[a collision-limit estimate on ωB97M(2)//PBE0-D3(BJ)] gas-phase reaction BMe2(SiH3) → BMe(SiH3) + Me (remark: not checked against measurements): upper bound on log10(k∞/s⁻¹) at 200 °C = -28.1, upper bound on log10(k∞/s⁻¹) at 300 °C = -19.9, upper bound on log10(k∞/s⁻¹) at 400 °C = -14.2
[a collision-limit estimate on ωB97M-V//PBE0-D3(BJ)] the gas-phase reaction Ba(OMe)2 → Ba(OMe) + OMe (remark: not checked against measurements): upper bound on log10(k∞/s⁻¹) at 200 °C = -26.1, upper bound on log10(k∞/s⁻¹) at 300 °C = -18.6, upper bound on log10(k∞/s⁻¹) at 400 °C = -13.3
[a collision-limit estimate on CCSD(T)//PBE0-D3(BJ)] gas-phase reaction SiMe3(OAc) → SiMe3 + OAc (remark: not checked against measurements; the program warned about an electronic state): upper bound on log10(k∞/s⁻¹) at 200 °C = -37.7, upper bound on log10(k∞/s⁻¹) at 300 °C = -27.7, upper bound on log10(k∞/s⁻¹) at 400 °C = -20.7
[a collision-limit estimate on ωB97M-V//PBE0-D3(BJ)] gas-phase reaction Rh(C5Me5)(cod) → Rh(cod) + C5Me5, cod: 1,5-cyclooctadiene (remark: not checked against measurements): upper bound on log10(k∞/s⁻¹) at 200 °C = -21.8, upper bound on log10(k∞/s⁻¹) at 300 °C = -14.4, upper bound on log10(k∞/s⁻¹) at 400 °C = -9.2
[a collision-limit estimate on CCSD(T)//PBE0-D3(BJ)] the gas-phase reaction GaMe(NMe2)2 → GaMe(NMe2) + NMe2 (remark: not checked against measurements): upper bound on log10(k∞/s⁻¹) at 200 °C = -15.7
[a collision-limit estimate on ωB97M(2)//PBE0-D3(BJ)] gas-phase reaction [GaH2(NMe2)]2 → 2 GaH2(NMe2) (remark: not checked against measurements): upper bound on log10(k∞/s⁻¹) at 200 °C = -1.5, upper bound on log10(k∞/s⁻¹) at 300 °C = 2.2
[a collision-limit estimate on ωB97M-V//PBE0-D3(BJ)] the gas-phase reaction ScCl3(py) → ScCl3 + pyridine, py: pyridine (remark: not checked against measurements): upper bound on log10(k∞/s⁻¹) at 200 °C = -0.4, upper bound on log10(k∞/s⁻¹) at 300 °C = 2.8, upper bound on log10(k∞/s⁻¹) at 400 °C = 5.1
[a collision-limit estimate on ωB97M(2)//PBE0-D3(BJ)] the gas-phase reaction Ni(CO)3(PF3) → Ni(CO)2(PF3) + CO (remark: not checked against measurements): upper bound on log10(k∞/s⁻¹) at 200 °C = -0.2
[a collision-limit estimate on CCSD(T)//PBE0-D3(BJ)] gas-phase reaction WCl4(NMe2)2 → WCl3(NMe2)2 + Cl (remark: not checked against measurements): upper bound on log10(k∞/s⁻¹) at 300 °C = -5.7, upper bound on log10(k∞/s⁻¹) at 400 °C = -2.3
[a collision-limit estimate on PBE0-D3(BJ)] the gas-phase reaction Pt(CO)3(PF3) → Pt(CO)2(PF3) + CO (remark: not checked against measurements): upper bound on log10(k∞/s⁻¹) at 200 °C = 9.9, upper bound on log10(k∞/s⁻¹) at 300 °C = 11.4, upper bound on log10(k∞/s⁻¹) at 400 °C = 12.4
[a collision-limit estimate on ωB97M-V//PBE0-D3(BJ)] gas-phase reaction Cr(CO)5(PF3) → Cr(CO)4(PF3) + CO (remark: not checked against measurements): upper bound on log10(k∞/s⁻¹) at 200 °C = 0.1, upper bound on log10(k∞/s⁻¹) at 300 °C = 3.3, upper bound on log10(k∞/s⁻¹) at 400 °C = 5.6
[a collision-limit estimate on CCSD(T)//PBE0-D3(BJ)] gas-phase reaction TaCpCl4 → TaCl4 + Cp (remark: not checked against measurements): upper bound on log10(k∞/s⁻¹) at 200 °C = -11.2, upper bound on log10(k∞/s⁻¹) at 300 °C = -5.8, upper bound on log10(k∞/s⁻¹) at 400 °C = -2.0
[a collision-limit estimate on ωB97M(2)//PBE0-D3(BJ)] gas-phase reaction [In(OMe)]2 → 2 In(OMe) (remark: not checked against measurements): upper bound on log10(k∞/s⁻¹) at 200 °C = 1.0